compound	case	functional	remark	result
amorphous phase of In-Ga-Zn-O with 1:2:1 cation stoichiometry	O atom (bonded to 3 In and 1 Zn at 2.05 to 2.26 Å), quenched sample no. 3, free of defects	HSE06 on r2SCAN geometries	such values missed their lab check; a learned potential made the glass	¹⁷O C_Q -2.87 MHz
amorphous phase of In-Ga-Zn-O with 1:1:2 cation stoichiometry	O atom (bonded to 2 In and 1 Zn; 3.47 Å from the defect) at interstitial H (charge -1; as H on metal; nearest metals Zn at 1.5 Å, In at 2.0 Å, In at 3.3 Å, Zn at 3.6 Å and In at 3.7 Å)	LAK on r2SCAN geometries	such values missed their lab check; a learned potential made the glass; usually not the lowest form at this charge; includes a lasting rearrangement of the glass	¹⁷O C_Q 3.72 MHz
InGaZnO$_{4}$ in the amorphous state	O atom (bonded to 2 In and 1 Zn; to 2 In and 2 Zn without the defect; 3.44 Å from the defect) at interstitial H (charge -1; as H on metal; nearest metals Ga at 1.6 Å, Zn at 1.8 Å, Zn at 2.9 Å, Zn at 3.2 Å and Zn at 3.3 Å)	LAK on r2SCAN geometries	such values missed their lab check; a learned potential made the glass; the structure isn't a minimum in HSE06; usually not the lowest form at this charge	¹⁷O C_Q 2.91 MHz
amorphous phase of In-Ga-Zn-O with 1:1:4 cation stoichiometry	O atom (of a hydroxyl; neighbours Zn at 2.02 Å (which has 4 O), Zn at 2.09 Å (4 O), In at 2.27 Å (5 O); H at 0.982 Å; 0.98 Å from the defect) at an O vacancy holding two H (charge +2; as one H on metal and a hydroxyl; the missing O was bonded to 1 In and 3 Zn; nearest metals Zn at 1.9 Å, Zn at 2.0 Å, Zn at 2.4 Å, In at 2.6 Å and Ga at 3.1 Å)	r²SCAN	such values missed their lab check; a learned potential made the glass	¹⁷O C_Q -5.43 MHz; EFG asymmetry parameter η 0.11
amorphous In-Ga-O with In:Ga = 1:2	O atom (bonded to 3 In and 1 Ga; 3.49 Å from the defect) at interstitial H (charge -1; as a hydroxyl; nearest metals Ga at 2.3 Å, Ga at 2.6 Å, Ga at 2.7 Å, In at 2.8 Å and Ga at 3.1 Å)	LAK on r2SCAN geometries	such values missed their lab check; a learned potential made the glass; metals trap two of the electrons, and in HSE06 such forms are almost never as stable as charge +1; includes a lasting rearrangement of the glass	¹⁷O C_Q 2.48 MHz
amorphous In-Zn-O with In:Zn = 1:3	O atom (bonded to 1 In and 3 Zn at 1.95 to 2.25 Å), quenched sample no. 3, free of defects	r²SCAN	such values missed their lab check; a learned potential made the glass	¹⁷O C_Q -1.12 MHz; EFG asymmetry parameter η 0.50
amorphous In-Ga-Zn oxide (In:Ga:Zn = 1:3:6)	O atom (bonded to 1 Ga and 3 Zn at 1.87 to 2.25 Å), defect-free, quenched sample 2	HSE06 on r2SCAN geometries	such values missed their lab check; a learned potential made the glass	¹⁷O C_Q 3.59 MHz
amorphous In-Ga-O with In:Ga = 3:1	O atom (neighbours Ga at 1.91 Å (which has 5 O), In at 2.09 Å (5 O), In at 2.35 Å (6 O), In at 2.40 Å (6 O); 2.88 Å from the defect) at an O vacancy (charge +2; the missing O was bonded to 2 In and 1 Ga; nearest metals In at 2.1 Å, Ga at 2.4 Å, In at 2.8 Å, In at 3.1 Å and In at 3.5 Å)	HSE06 on r2SCAN geometries	such values missed their lab check; a learned potential made the glass; includes a lasting rearrangement of the glass; the sign means little, as η is near 1	¹⁷O C_Q -2.83 MHz; EFG asymmetry parameter η 0.87
amorphous phase of In-Ga-Zn-O with 3:1:2 cation stoichiometry	O atom (bonded to 4 In at 2.18 to 2.32 Å), quenched sample no. 2, free of defects	LAK on r2SCAN geometries	such values missed their lab check; a learned potential made the glass	¹⁷O C_Q -2.16 MHz
amorphous In-Zn oxide (In:Zn = 1:1)	O atom (bonded to 1 In and 3 Zn; 3.10 Å from the defect) at an O vacancy holding one H (charge +1; as H on metal; the missing O was bonded to 1 In and 3 Zn; nearest metals Zn at 1.9 Å, Zn at 2.0 Å, Zn at 2.2 Å, In at 2.4 Å and Zn at 3.0 Å)	HSE06 on r2SCAN geometries	such values missed their lab check; a learned potential made the glass	¹⁷O C_Q 2.34 MHz
amorphous phase of In-Ga-Zn-O with 4:2:3 cation stoichiometry	O atom (bonded to 1 In and 3 Zn; 3.87 Å from the defect) at an O vacancy holding one H (charge +1; as H on metal; the missing O was bonded to 1 In, 1 Ga and 1 Zn; nearest metals Ga at 1.8 Å, In at 2.1 Å, Zn at 2.4 Å, In at 3.2 Å and Zn at 3.3 Å)	r²SCAN	such values missed their lab check; a learned potential made the glass; the sign means little, as η is near 1	¹⁷O C_Q -1.64 MHz; EFG asymmetry parameter η 0.97
amorphous phase of In-Ga-Zn-O with 3:2:1 cation stoichiometry	O atom (bonded to 3 In and 1 Ga; to 2 In and 1 Ga without the defect; 2.51 Å from the defect) at interstitial H (charge -1; as H on metal; nearest metals In at 1.9 Å, In at 2.0 Å, Ga at 2.8 Å, Ga at 3.0 Å and In at 3.5 Å)	r²SCAN	such values missed their lab check; a learned potential made the glass; the structure isn't a minimum in HSE06; usually not the lowest form at this charge	¹⁷O C_Q -2.90 MHz; EFG asymmetry parameter η 0.79
amorphous In-Ga-Zn oxide (In:Ga:Zn = 2:3:1)	O atom (bonded to 2 In and 2 Ga; 4.00 Å from the defect) at interstitial H (charge -1; as a hydroxyl; nearest metals Ga at 2.3 Å, Ga at 2.4 Å, Ga at 2.5 Å, In at 2.5 Å and In at 2.8 Å)	LAK on r2SCAN geometries	such values missed their lab check; a learned potential made the glass; it may ionize in a larger cell; metals trap two of the electrons, and in HSE06 such forms are almost never as stable as charge +1	¹⁷O C_Q -2.15 MHz
amorphous phase of In-Ga-Zn-O with 2:2:1 cation stoichiometry	O atom (bonded to 3 Zn at 1.82 to 1.92 Å), quenched sample no. 8, free of defects	LAK on r2SCAN geometries	such values missed their lab check; a learned potential made the glass	¹⁷O C_Q 4.68 MHz
amorphous phase of In-Ga-Zn-O with 3:1:1 cation stoichiometry	O atom (bonded to 1 In, 1 Ga and 2 Zn; 3.94 Å from the defect) at interstitial H (charge -1; as H on metal; nearest metals In at 1.9 Å, In at 1.9 Å, Ga at 2.7 Å, Zn at 3.0 Å and Zn at 3.0 Å)	LAK on r2SCAN geometries	such values missed their lab check; a learned potential made the glass; usually not the lowest form at this charge; includes a lasting rearrangement of the glass	¹⁷O C_Q -3.33 MHz
amorphous phase of In-Ga-Zn-O with 2:1:1 cation stoichiometry	O atom (bonded to 4 In at 2.17 to 2.32 Å), quenched sample no. 3, free of defects	r2SCAN with semicore states	such values missed their lab check; a learned potential made the glass	¹⁷O C_Q -2.87 MHz
amorphous Ga-Zn-O with Ga:Zn = 5:1	O atom (bonded to 3 Ga at 1.80 to 1.97 Å), quenched sample no. 1, free of defects	LAK on r2SCAN geometries	such values missed their lab check; a learned potential made the glass	¹⁷O C_Q 3.08 MHz
amorphous Ga-Zn-O with Ga:Zn = 1:1	O atom (bonded to 3 Ga; 2.99 Å from the defect) at an O vacancy (charge +2; the missing O was bonded to 2 Ga and 2 Zn; nearest metals Ga at 1.8 Å, Ga at 2.4 Å, Zn at 2.5 Å, Zn at 2.8 Å and Zn at 2.8 Å)	r²SCAN	such values missed their lab check; a learned potential made the glass; includes a lasting rearrangement of the glass	¹⁷O C_Q 5.65 MHz; EFG asymmetry parameter η 0.50
amorphous In2O3	O atom (bonded to 4 In; 2.83 Å from the defect) at an O vacancy holding one H (charge +1; as H on metal; the missing O was bonded to 3 In; nearest metals In at 2.1 Å, In at 2.3 Å, In at 3.1 Å, In at 3.7 Å and In at 3.9 Å)	LAK on r2SCAN geometries	such values missed their lab check; a learned potential made the glass; includes a lasting rearrangement of the glass	¹⁷O C_Q -2.00 MHz
amorphous In-Zn-O with In:Zn = 2:1	O atom (bonded to 3 In and 1 Zn; 3.74 Å from the defect) at an O vacancy holding two H (charge +2; as one H on metal and a hydroxyl; the missing O was bonded to 2 In and 2 Zn; nearest metals In at 2.0 Å, Zn at 2.1 Å, In at 2.7 Å, Zn at 3.3 Å and Zn at 3.4 Å)	LAK on r2SCAN geometries	such values missed their lab check; a learned potential made the glass	¹⁷O C_Q 2.48 MHz
amorphous Ga2O3	O atom (bonded to 3 Ga; to 2 Ga without the defect; 2.63 Å from the defect) at interstitial H (charge -1; as H on metal; nearest metals Ga at 1.6 Å, Ga at 2.4 Å, Ga at 2.6 Å, Ga at 2.9 Å and Ga at 2.9 Å)	LAK on r2SCAN geometries	such values missed their lab check; a learned potential made the glass; the structure isn't a minimum in HSE06; usually not the lowest form at this charge	¹⁷O C_Q 5.77 MHz
amorphous In-Ga-O with In:Ga = 1:5	O atom (bonded to 2 Ga; to 3 Ga without the defect; 2.75 Å from the defect) at an O vacancy (charge 0; the missing O was bonded to 2 In and 2 Ga; nearest metals In at 2.0 Å, In at 2.0 Å, Ga at 2.1 Å, Ga at 2.5 Å and Ga at 3.1 Å)	r²SCAN	such values missed their lab check; a learned potential made the glass	¹⁷O C_Q 5.27 MHz; EFG asymmetry parameter η 0.89